## alpha-W, substitutional Al
r²SCAN results
remark: the same calculation in PBEsol missed its lab check
defect relaxation volume: -1.4 Å3
biaxial strain coefficient of the formation energy, (110) plane, tensile strain positive: 33 meV/%
formation energy change per unit tensile strain under [100] uniaxial stress: 13 meV/%

## gas-phase dissociative electron attachment e⁻ + SiCl2(NHMe2) → SiCl(NHMe2)⁻ (as loosely held pieces) + Cl
r2SCAN-D4//ωB97X-D3(BJ) results
remark: not checked against measurements
thermochemical threshold at 0 K: 3.91 eV

## amorphous Si3N4 with 4.3 NH2 and 4.3 NH per nm², trihydrido(trimethylamine)aluminium adsorbed, 1.16 nm² cell
r2SCAN+rVV10 results
remark: not checked against measurements; one patch of a glass that a learned potential made; the slab has a lower form
E_ads of the molecule (negative = bound): -1.09 eV

## interstitial H in amorphous In-Ga-Zn oxide (In:Ga:Zn = 2:2:1), charge -1, with H bonded to In at 1.94 Å, In at 1.95 Å, and 2.55 Å from the nearest O
r²SCAN results
remark: a learned potential made the glass; this method's wavenumbers just missed their lab check
largest harmonic wavenumber of the hydrogen vibrations: 1260 cm-1
QTAIM charge of H: -0.47 e